- langasite-type strontium tantalum gallium silicate, 300 K: r²SCAN 50% quantile of the κL-weighted phonon frequency distribution for a 100 nm grain size 58 1/cm, 90% quantile of the κL-weighted phonon frequency distribution for a 100 nm grain size 238 1/cm